YAl3N4 (Cm), Re on Al's site, an ordered alloy, on the 2a site with 4 N neighbours at a mean 1.96 Å
functional: r2SCAN with HSE06 band edges
remark: spin-orbit coupling matters here, and is left out; less sure for a partly filled d or f shell; the host's gap may be too narrow
transition level above valence band (0/-1): 2.85 eV
transition level below conduction band (0/-1): 0.86 eV

4H-carborundum, S substituting for C complexed with the C self-interstitial, C k-site, spin moment 1 μB at q = +3, 0 μB at q = +2, not the ground-state structure at q = +2 but a metastable one
functional: DD-r2SCAN
remark: the pair isn't bound at some charges
transition level above valence band (+3/+2): 0.87 eV
transition level below conduction band (+3/+2): 2.63 eV

single interstitial Co atom in a-Y2O3, ensemble mean over amorphous models, lowest-energy site in each
functional: PBEsol on r2SCAN geometries
remark: not checked against measurements; a learned potential made the glass; charge or spin leaves the guest in some cells; an electronic state is unsure
transition level above valence band (0/-1): 3.59 eV

Zn4SeS3 (P-43m), interstitial Ar, ordered alloy
functional: G₀W₀@r2SCAN + r2SCAN relaxation energies
remark: the carriers may be the host's own; a lower state may be missing; the host's gap may be too narrow; not converged with the cell's size; not checked against measurements
transition level above valence band (+2/0): 1.23 eV

ferroelectric lithium metatantalate, Sn substituting for Ta
functional: DFT-HSE06
remark: the host's gap is unsure; not checked against measurements
transition level above valence band (+1/-1): 1.11 eV
transition level below conduction band (+1/-1): 4.32 eV

hexagonal gallium mononitride, Be substituting for Ga complexed with P substituting for N, minimum-energy configuration at every charge state
functional: DD-r2SCAN
remark: not checked against measurements
transition level above valence band (+1/0): 0.88 eV
pressure coefficient of the transition level's height above the valence band (+1/0): -6 meV/GPa
pressure coefficient of the transition level's depth below the conduction band (+1/0): 43 meV/GPa

single interstitial In atom in a-Zn2SiO4, ensemble mean over amorphous models, lowest-energy site in each
functional: DD-PBE0 on r2SCAN geometries
remark: not checked against measurements; a learned potential made the glass; a charge between them is left out, as it didn't stay on the guest
transition level above valence band (+3/+1): 3.61 eV

cubic SrTiO3 (Pm-3m), Re on Sr's site
functional: G₀W₀@r2SCAN + r2SCAN relaxation energies
remark: spin-orbit coupling matters here, and is left out; less sure for a partly filled d or f shell; an unsure finite-size correction; the host's gap is unsure; not converged with the cell's size; not checked against measurements
transition level above valence band (+5/+4): 1.27 eV

C (Fd-3m), N on C's site next to Sn on C's site, in its lowest form at each charge
functional: DD-r2SCAN
transition level above valence band (+1/0): 3.54 eV
pressure coefficient of the transition level's height above the valence band (+1/0): 11 meV/GPa
pressure coefficient of the transition level's depth below the conduction band (+1/0): -5 meV/GPa

zincblende gallium monoarsenide, As-on-Ga antisite complexed with Te substituting for As, minimum-energy configuration at every charge state
functional: DD-r2SCAN
transition level above valence band (+1/0): 1.25 eV
pressure coefficient of the transition level's height above the valence band (+1/0): 15 meV/GPa
pressure coefficient of the transition level's depth below the conduction band (+1/0): 99 meV/GPa

diamond cubic elemental silicon (Fd-3m), substitutional Ge atom complexed with a substitutional Se atom, N↑ − N↓ equivalent to 0 μB at q = +2 and 1 μB at q = +1
functional: DD-r2SCAN
transition level above valence band (+2/+1): 0.49 eV
transition level below conduction band (+2/+1): 0.66 eV

monoclinic hafnium(IV) oxide, Mg substituting for Hf complexed with an O vacancy, O sublattice position coordinated by 4 Hf atoms, mean separation 2.20 Å, total spin magnetization 1 μB (charge state -1), 0 μB (charge state -2), metastable state of the -1 defect
functional: HISS
remark: this method missed its lab check
transition level above valence band (-1/-2): 4.99 eV
transition level below conduction band (-1/-2): 1.59 eV

quartz (silicon(IV) oxide) (P3221), C substituting for Si complexed with an O vacancy, N↑ − N↓ equivalent to 1 μB at q = -1 and 0 μB at q = -2
functional: DD-r2SCAN
remark: it has rearranged away from the named sites
transition level above valence band (-1/-2): 9.48 eV
transition level below conduction band (-1/-2): 1.10 eV

zincblende gallium monophosphide (F-43m), Pt substituting for Ga, N↑ − N↓ equivalent to 1 μB at q = -2 and 0 μB at q = -3
functional: DFT-r2SCAN
remark: this method missed its lab check
transition level above valence band (-2/-3): 1.76 eV
transition level below conduction band (-2/-3): 0.09 eV

A-lanthanum sesquioxide, N substituting for O complexed with Zr substituting for La, minimum-energy configuration at every charge state
functional: DFT-r2SCAN
remark: its two charges lie on unlike sites or axes; not checked against measurements
transition level above valence band (+3/0): 1.28 eV
pressure coefficient of the transition level's height above the valence band (+3/0): -18 meV/GPa
pressure coefficient of the transition level's depth below the conduction band (+3/0): 19 meV/GPa

an extra Ir atom in amorphous Al2SiO5, mean over cells' lowest sites
functional: r2SCAN+rVV10 on r2SCAN geometries
remark: not checked against measurements; a learned potential made the glass
transition level above valence band (+3/+2): 0.70 eV
transition level above valence band (+2/+1): 1.07 eV
transition level above valence band (+1/0): 2.17 eV
transition level above valence band (0/-1): 2.87 eV

zirconium(IV) silicate (I41/amd), interstitial Ru
functional: r2SCAN with HSE06 band edges
remark: a lower state may be missing; less sure for a partly filled d or f shell; an unsure finite-size correction; the carriers may be the host's own; a charge may not be stable; the host's gap may be too narrow
transition level above valence band (+5/+4): 0.37 eV
transition level below conduction band (+5/+4): 6.08 eV

C-type dysprosium sesquioxide, interstitial Co
functional: r2SCAN with HSE06 band edges
remark: a lower state may be missing; less sure for a partly filled d or f shell; a charge may not be stable; an unsure finite-size correction; the carriers may be the host's own; the host's gap may be too narrow
transition level above valence band (+4/+3): 0.28 eV
transition level below conduction band (+4/+3): 5.17 eV

periclase (magnesium monoxide), Mg vacancy, N↑ − N↓ equivalent to 4 μB at q = +2 and 3 μB at q = +1
functional: DFT-HSE06
remark: the spin is unsure
transition level above valence band (+2/+1): 0.04 eV
transition level below conduction band (+2/+1): 6.50 eV

β-trisilicon tetranitride (P63/m), P substituting for Si complexed with a N vacancy, N site surrounded by 3 Si atoms averaging 1.74 Å away, m_tot(q = +1) = 1 μB, m_tot(q = 0) = 0 μB
functional: DFT-r2SCAN
remark: one charge is never the lowest (negative U); this method missed its lab check
transition level above valence band (+1/0): 1.01 eV
transition level below conduction band (+1/0): 3.98 eV

α-tellurium(IV) oxide (P41212), Au substituting for Te
functional: DFT-HSE06
remark: spin-orbit coupling matters here, and is left out; less sure for a partly filled d or f shell; an unsure finite-size correction; the carriers may be the host's own; a charge may not be stable; the host's gap may be too narrow
transition level above valence band (-3/-5): 3.64 eV
transition level below conduction band (-3/-5): 0.55 eV

rutile titanium(IV) oxide, Mn substituting for Ti, N↑ − N↓ equivalent to 4 μB at q = -1 and 5 μB at q = -2
functional: HISS
remark: depends on the cell's size; this method missed its lab check
transition level above valence band (-1/-2): 2.75 eV
transition level below conduction band (-1/-2): 1.40 eV

α-aluminium trifluoride (R-3c), vanadium substituting for Al
functional: G₀W₀@r2SCAN + r2SCAN relaxation energies
remark: less sure for a partly filled d or f shell; an unsure finite-size correction; the carriers may be the host's own; a charge may not be stable; the host's gap may be too narrow; not converged with the cell's size; not checked against measurements
transition level above valence band (+2/+1): 2.71 eV

alpha-Al2O3 (R-3c), In on Al's site, net spin 0 μB at charge 0 and 1 μB at charge -1
functional: DD-r2SCAN
remark: one charge is never the lowest (negative U)
transition level above valence band (0/-1): 8.71 eV
transition level below conduction band (0/-1): 1.44 eV

rhombohedral dibismuth triselenide, Na substituting for Bi
functional: DD-RSH-CAM + a hydrogenic model with r2SCAN's band mass
remark: spin-orbit coupling matters here, and is left out; this method missed its lab check
transition level above valence band (0/-1): 0.00 eV
transition level below conduction band (0/-1): 0.75 eV
transition level above valence band (-1/-2): 0.00 eV
transition level below conduction band (-1/-2): 0.75 eV

GaAlSb2 (P-4m2), Ag substituting for Ga, ordered alloy
functional: DFT-HSE06
remark: spin-orbit coupling matters here, and is left out; may be too deep; less sure for a partly filled d or f shell
transition level above valence band (0/-1): 0.20 eV
transition level below conduction band (0/-1): 0.89 eV
transition level above valence band (-1/-2): 0.53 eV
transition level below conduction band (-1/-2): 0.56 eV

single interstitial W atom in a-HfO2, ensemble mean over amorphous models, lowest-energy site in each
functional: DD-PBE0 on r2SCAN geometries
remark: not checked against measurements; a learned potential made the glass; an electronic state is unsure
transition level above valence band (+5/+4): 3.36 eV
transition level above valence band (+4/+2): 3.80 eV

GaAl7N8 (Cm), Na substituting for Ga, ordered alloy
functional: DFT-HSE06
remark: the host's gap may be too narrow
transition level above valence band (+1/0): 0.85 eV
transition level below conduction band (+1/0): 4.38 eV
transition level above valence band (0/-1): 1.32 eV
transition level below conduction band (0/-1): 3.91 eV

MgZn7Se8 (F-43m), Si substituting for Zn, ordered alloy, 24g Wyckoff site, 4-fold Se coordination, average bond length 2.46 Å
functional: DFT-HSE06
remark: the host's gap may be too narrow
transition level above valence band (+2/0): 1.79 eV
transition level below conduction band (+2/0): 0.70 eV

single interstitial Rh atom in a-Ga2O3, ensemble mean over amorphous models, lowest-energy site in each
functional: DD-PBE0 on r2SCAN geometries
remark: not checked against measurements; a learned potential made the glass
transition level above valence band (+3/+2): 2.19 eV
transition level above valence band (+2/+1): 3.24 eV

zincblende zinc monosulfide, B substituting for S
functional: DFT-HSE06
remark: the host's gap may be too narrow
transition level above valence band (0/-1): 1.75 eV
transition level below conduction band (0/-1): 1.63 eV
transition level above valence band (-1/-2): 2.64 eV
transition level below conduction band (-1/-2): 0.74 eV

interstitial oxygen in amorphous indium gallium zinc oxide (In:Ga:Zn = 2:1:2), at a site where it rests at charge 0 as a peroxide ion, with O bonded to Zn at 2.10 Å, In at 2.20 Å, In at 2.23 Å, and O bonded to In at 2.30 Å, In at 2.41 Å, In at 2.44 Å
functional: DFT-HSE06
remark: a learned potential made the glass; not checked against measurements, and a related check on crystals missed; one site in one model
transition level above valence band (0/-2): 1.49 eV